{"formula": "MgNi2WN4", "sg": "#139", "xc": "r²SCAN linear response, mean field", "molecular-field Néel point from a linear-response calculation [K]": 766}
{"formula": "NiO", "sg": "Fm-3m", "xc": "r²SCAN linear response, mean field", "molecular-field Néel point from a linear-response calculation [K]": 587}
{"formula": "RbFeZnAs2", "sg": "#131", "xc": "r²SCAN linear response, mean field", "molecular-field Néel point from a linear-response calculation [K]": 1273}
{"formula": "BaSrTc2O6", "sg": "#225", "case": "transition: Néel", "xc": "r²SCAN linear response, mean field", "molecular-field Néel point from a linear-response calculation [K]": 1192}
{"formula": "Na2CoS2", "sg": "#115", "xc": "r²SCAN linear response, mean field", "molecular-field Néel point from a linear-response calculation [K]": 310}
{"formula": "Ba2TiReO6", "sg": "#166", "case": "transition: Néel", "xc": "r²SCAN linear response, mean field", "molecular-field Néel point from a linear-response calculation [K]": 950}
{"formula": "LiCuFe2O4", "sg": "#6", "xc": "r²SCAN linear response, mean field", "molecular-field Néel point from a linear-response calculation [K]": 1206}
{"formula": "Ni3PdO4", "sg": "#221", "xc": "r²SCAN linear response, mean field", "molecular-field Néel point from a linear-response calculation [K]": 1103}
{"formula": "LiNi2FeO4", "sg": "#139", "case": "transition: Néel", "xc": "r²SCAN linear response, mean field", "molecular-field Néel point from a linear-response calculation [K]": 647}
{"formula": "PbReO3", "sg": "#221", "xc": "r²SCAN linear response, mean field", "molecular-field Néel point from a linear-response calculation [K]": 1297}
{"formula": "FeF4", "sg": "I4/mmm", "xc": "r²SCAN linear response, mean field", "molecular-field Néel point from a linear-response calculation [K]": 105}
{"formula": "Rb3CrI5Cl", "sg": "Amm2", "case": "transition: Néel", "xc": "PBE+U linear response, mean field", "molecular-field Néel point from a linear-response calculation [K]": 99}
{"formula": "FeTaO4", "sg": "I41md", "case": "transition: Néel", "xc": "r²SCAN linear response", "molecular-field Néel point from a linear-response calculation [K]": 462, "Curie-Weiss temperature from linear response [K]": -609, "magnon bandwidth from linear-response theory [meV]": 51, "observed": "FeTaO4 (P42/mnm): Curie-Weiss temperature = -456 K"}
{"formula": "orthoferrite YFeO3", "case": "transition: Néel", "xc": "r²SCAN linear response, mean field", "molecular-field Néel point from a linear-response calculation [K]": 829}
{"formula": "FeOF", "sg": "Pca21", "case": "transition: Néel", "xc": "r²SCAN linear response, mean field", "molecular-field Néel point from a linear-response calculation [K]": 1166}
{"formula": "CsMgFeTe3", "sg": "#63", "case": "transition: Néel", "xc": "r²SCAN linear response", "molecular-field Néel point from a linear-response calculation [K]": 675, "Curie-Weiss temperature from linear response [K]": -617, "magnon bandwidth from linear-response theory [meV]": 80, "spin-wave velocity v_sw from linear-response theory [km/s]": 47.8}
{"formula": "CsCoO2", "sg": "#122", "case": "transition: Néel", "xc": "PBE+U linear response, mean field", "molecular-field Néel point from a linear-response calculation [K]": 1145}
{"formula": "Rb2NiF4", "sg": "I4/mmm", "case": "transition: Néel", "xc": "r²SCAN linear response, mean field", "molecular-field Néel point from a linear-response calculation [K]": 262}
{"formula": "K3Ca2MnBi3", "sg": "#129", "case": "transition: Néel", "xc": "r²SCAN linear response, mean field", "molecular-field Néel point from a linear-response calculation [K]": 457}
{"formula": "cubic CaMnO3", "xc": "r²SCAN linear response, mean field", "molecular-field Néel point from a linear-response calculation [K]": 330}
{"formula": "CoS", "sg": "F-43m", "xc": "r²SCAN linear response, mean field", "molecular-field Néel point from a linear-response calculation [K]": 235}
{"formula": "FeSbO4", "sg": "#109", "case": "transition: Néel", "xc": "r²SCAN linear response, mean field", "molecular-field Néel point from a linear-response calculation [K]": 482}
{"formula": "KTiCl3", "sg": "#15", "xc": "r²SCAN linear response, mean field", "molecular-field Néel point from a linear-response calculation [K]": 542}
{"formula": "FeF3", "sg": "#62", "case": "transition: Néel", "xc": "r²SCAN linear response, mean field", "molecular-field Néel point from a linear-response calculation [K]": 677}
{"formula": "Tl2MnF6", "sg": "F-43m", "case": "transition: Néel", "xc": "r²SCAN+U linear response", "molecular-field Néel point from a linear-response calculation [K]": 67, "Curie-Weiss temperature from linear response [K]": -188}
{"formula": "γ-LiFeO2", "xc": "r²SCAN linear response, mean field", "molecular-field Néel point from a linear-response calculation [K]": 716}
{"formula": "LaAcNi2O5", "sg": "#123", "xc": "r²SCAN linear response, mean field", "molecular-field Néel point from a linear-response calculation [K]": 627}
{"formula": "Fe4AlCr3O12", "sg": "#155", "xc": "r²SCAN linear response, mean field", "molecular-field Néel point from a linear-response calculation [K]": 1227}
{"formula": "RbKPd2F6", "sg": "#51", "xc": "r²SCAN linear response, mean field", "molecular-field Néel point from a linear-response calculation [K]": 1063}
{"formula": "VTcCl6", "sg": "#2", "case": "transition: Néel", "xc": "r²SCAN linear response, mean field", "molecular-field Néel point from a linear-response calculation [K]": 398}
{"formula": "α-MoCl3", "xc": "r²SCAN linear response, mean field", "molecular-field Néel point from a linear-response calculation [K]": 286}
{"formula": "Ni2SeS", "sg": "#187", "xc": "r²SCAN linear response, mean field", "molecular-field Néel point from a linear-response calculation [K]": 757}